Simulation summary

CaLa2YTe4 (calcium lanthanum yttrium telluride) (#10) by r2SCAN+rVV10 => states at the Fermi level 0.53 per eV per atom
K3UGe2O8 (P-3m1) by r2SCAN+U => electrons per atom (filled shells, K 3p) 6.0, band centre from the valence band top (filled shells, K 3p) -12.05 eV, electrons per atom (filled shells, U 6d) 1.7, band centre from the valence band top (filled shells, U 6d) -3.77 eV, electrons per atom (filled shells, U 5f) 2.5, band centre from the valence band top (filled shells, U 5f) -1.59 eV